Simulation summary

Formula & Symmetry & Case & Method & Remark & Result \\
\hline
V_O + H near the interface of m-HfO2(001) on amorphous SiO2 & - & distance from interface 1 into the amorphous SiO2: 2.0 Å & HSE06 hybrid DFT & one site in one model; the passivant doesn't stay bonded at the defect; this method missed its lab check & isotropic Si-29 hyperfine coupling constant of the atom with the largest spin density, charge state +2 -1118.5 MHz \\
originally adsorbate-free (001) facet of anatase TiO2 after an uptake of 5.5 HF per nm² & - & 1.28 nm² supercell & r2SCAN+rVV10 & a rebuilt layer, which a real surface needn't reach; the starting surface has a lower form & pre-modification mean Bader charge of surface O that becomes bonded to 2 added H -1.10 e; mean QTAIM (Bader) atomic charge of surface O in the modified surface, 2 added H attached -1.22 e; initial mean bond distance to back-bonded Ti neighbors, intact bonds, for surface O that takes up 2 added H 1.968 Å; dbb(O–Ti), mean over intact back bonds, after modification, surface O bonded to 2 added H 2.124 Å \\
ZnF2(101) & - & reaction Zn(hfac)* + F* + Hhfac(g) → Zn(hfac)2* + HF(g) at a top Zn atom (originally bonded to 5 F), 1.32 nm² cell & ωB97M-V//r2SCAN+rVV10 & not checked against measurements; a state may be metastable & ΔE_rxn for the ligand-uptake step -0.37 eV \\
transition state of the gas-phase addition Mo((CH3)3CN)2Cl2 + SiH4 → Mo((CH3)3CNH)((CH3)3CN)(SiH3)Cl2 & - & on the singlet potential energy surface & ωB97X-D3(BJ) & - & magnitude of ν_imag 1219 cm-1; molybdenum–hydrogen interatomic distance for the additional bond joining the reactants 1.79 Å; Mayer bond index of the additional Mo–H bond joining the two reactants 0.31; chlorine–silicon interatomic distance for the additional bond joining the reactants 2.86 Å; Mayer bond index of the additional Cl–Si bond joining the two reactants 0.13; q_Hirshfeld (first reactant fragment) 0.00 e \\
hydroxylated alpha-Al2O3 (0001) carrying 15.3 × 10¹⁴ bridging OH/cm² & - & band of the symmetric C-H stretch of CH2 bonded to two C (one mode per cell) at the reacting site after the step O-H* + Si(nPr)Cl3 → O-Si(nPr)Cl2* + HCl, 1.4 nm² surface cell & r2SCAN+rVV10 & such values missed their lab check in r2SCAN+rVV10; the product may have lower forms & ν̃_harm 3023 cm-1; anharmonic wavenumber estimated from a Morse potential 2895 cm-1; harmonic wavenumber with deuterium substituted for hydrogen 2203 cm-1 \\
Si-Ge bond breaking by H2O in the water-solvated SiF3-Ge(GeH3)3 cluster model of SiGe & - & associative mechanism, in pure water, 3 extra water molecules treated explicitly & ωB97M-V/SMD//B3LYP-D4 & this method missed its lab check & relative electronic energy of the pre-reactive complex (separated reactants set to zero) -27.9 kJ mol⁻¹; electronic energy of the first transition structure (Si–O formation accompanied by H transfer) measured from the reactants at infinite separation 12.7 kJ mol⁻¹; relative electronic energy of the first intermediate (adduct, separated reactants = 0) -43.4 kJ mol⁻¹; ΔE(TS2, Si–Ge cleavage) relative to separated reactants 24.1 kJ mol⁻¹; electronic energy of the bond-cleaved second intermediate (new substituent at the center) measured from the reactants at infinite separation 5.2 kJ mol⁻¹; electronic energy change from the separated reactants to transition state 3 (hydrogen transfer) 8.4 kJ mol⁻¹ \\
surface-hydroxylated m-ZrO2(-111) (4.5 OH_br/nm²) & - & surface O atom (bonded to 3 Zr, and to Zr of the adsorbate; 0.9 Å below the adsorbate-free surface's top heavy atom) beside the adsorbed product of the step O-Zr(C5H5)(NMe2)2* → O-Zr(C5H5)(NMeCH2)* + HNMe2 (earlier: ZrCp(NMe2)3 binds at O-H and loses NMe2 as HNMe2), adsorbed at an areal density of 0.75/nm² & r2SCAN ΔSCF on r2SCAN+rVV10 geometries & its lab check passed, but had no case like this; the product may have lower forms & O 1s binding energy (referenced to the vacuum level of the adsorbate-free surface, calibrated to one measured line) 534.69 eV; O 1s BE shift from the substrate signal 0.03 eV; initial-state O 1s chemical shift referenced to the substrate signal 0.11 eV; O 1s final-state shift vs. the substrate line -0.08 eV \\
gas-phase insertion Ti(CH3)2Cp2 + SiCl2 → Ti(SiCl2CH3)(CH3)Cp2 & - & - & r2SCAN-D4//ωB97X-D3(BJ) & the same calculation in ωB97M-V missed its lab check on transition metals' reaction enthalpies & molar reaction enthalpy ΔrH at T = 298 K -242.5 kJ mol⁻¹ \\
clean rutile SnO2(110) & - & C atom (in C9H17HfN2; bonded to 3 H and N; C-N 1.45 Å; one of 3 alike) of reacted HfCp(NMe2)3 (split into C9H17HfN2 (on O) and C2H6N (on Sn)), adsorbed at an areal density of 0.78/nm² & r2SCAN ΔSCF on r2SCAN+rVV10 geometries & not checked against measurements; other products may be lower & C 1s core-level shift relative to C bonded to 3 H and one N in gas-phase CpHf(NMe2)3 0.90 eV; initial-state contribution to the C 1s core-level shift relative to C bonded to 3 H and N in gas-phase HfCp(NMe2)3 1.75 eV; electronic relaxation component of the C 1s core-electron binding energy (CEBE) shift from C coordinated by 3 H and one N in gas-phase (C5H5)Hf[N(CH3)2]3 -0.85 eV \\
Ga on Hf's site near the interface of amorphous HfO2 on amorphous In3GaZn2O8 & - & 1.9 Å into the amorphous HfO2 from interface 1, at a site bonded to 8 O & HSE06 hybrid DFT & one site in one model; a metastable level; this method missed its lab check & ε_vert(0→-1) − E_VBM(a-In3GaZn2O8) 2.52 eV; ionic relaxation energy in charge state -1 after a vertical transition from charge state 0 1.67 eV; ε_vert(-1→0) − E_VBM(a-In3GaZn2O8) -0.33 eV; ionic relaxation energy in charge state 0 after a vertical transition from charge state -1 1.18 eV; offset ΔQ of the potential energy minima in the configuration coordinate diagram, 0/-1 5.3 amu^½ Å \\
monoclinic InAl7N8 (indium aluminum nitride) & Cm & Ir-for-In substitution, alloy with ordered site occupancies & HSE06 hybrid DFT & - & PL FWHM (300 K, hole capture, initial charge 0) 0.53 eV \\
hydrogen-terminated Ge(001)-2×1 surface & - & reaction Si3H8(g) + H* → Si2H5* + SiH4(g) (exchange with a surface group; the molecule's Si atom gives one of its own H atoms to the leaving group, and takes the surface's) at a surface Sn atom next to Ge, 2.56 nm² supercell & RPBE//r2SCAN+rVV10 & not checked against measurements; a lower path may exist & activation energy with respect to the adsorbed reactant 1.57 eV; transition-state energy relative to the separated reactants 2.00 eV; Ea,rev (from adsorbed products) 2.11 eV; Ea,overall incl. desorption (largest energy increase from any state to a later one) 2.00 eV \\
cubic yttrium sesquioxide & - & H interstitial defect complexed with a missing Y atom, charge -1, spin 1/2, on the Y site with 6 O at a mean 2.28 Å, about C1 symmetry, nucleus: O with 3 Y at 2.19 to 2.21 Å and 1 H at 2.34 Å, 3.16 Å from the atom with the most spin & r2SCAN on HSE06 geometries & this charge is never the stable one; in a test radical the isotropic part was over 25% off the all-electron value & ¹⁷O Fermi contact term -7.62 MHz; anisotropic ¹⁷O hyperfine coupling constant b (A∥ = a + 2b) -7.47 MHz \\
SiO2 on Si(001) (model 3) & - & Si vacancy with added H (charge -1; 3.0 Å into the Si from the interface; nearest its centre are H at 0.6 Å, Si at 1.7 Å and Si at 2.1 Å) in a stack & PBEsol on HSE06 geometries & atoms' shifts narrowly missed their lab check; one small model of the interface; atoms move off their sites & defect-induced Si 2p core-level binding energy shift (initial-state approximation, single atom at 3.9 Å from the defect centre, higher-valued of 2 groups there) -0.08 eV; defect-induced initial-state O 1s CLS of a single atom at 4.1 Å from the centre of the defect -0.32 eV; defect-induced ΔEB(Si 2p) (initial state, one atom 4.2 Å from the defect center, lower of 2 distinct values there) -0.36 eV; defect-induced Si 2p core-level binding energy shift (initial-state approximation, single atom at 4.2 Å from the defect centre, higher-valued of 2 groups there) -0.30 eV; defect-induced initial-state Si 2p CLS of a single atom at 4.5 Å from the centre of the defect -0.32 eV \\
non-crystalline HfO2 with 6.7 F atoms per square nanometre & - & etch step *HfF5 + HF(g) → *HfF5-F + H (on 1 O) (HF splitting its H-F bond), at a site where one Hf atom starts bonded to F at 1.89, F at 2.06, F at 2.09, F at 2.15, F at 2.16, O at 1.96 Å, 1.19 nm² cell & ωB97M-V//r2SCAN+rVV10 & not checked against measurements; one patch of a glass that a learned potential made; one site of one small amorphous model; the surface is metastable, as it has a lower form & reactant adsorption energy before reaction (negative means binding) -0.51 eV; reaction energy from the separated reactants to the product -0.58 eV \\
TaF5 adsorption on Si(100)-2×1 with a single Cl on each atom of every dimer & - & non-dissociative adsorption, θ = 0.85 nm⁻² & HSE06-D3//r2SCAN+rVV10 & not checked against measurements; counts from the monomer, though the vapour can be largely dimers; at best metastable, as a reacted form is lower in r2SCAN+rVV10 & adsorption energy, defined as E(adsorbate/surface) − E(surface) − E(free adsorbate) -0.30 eV \\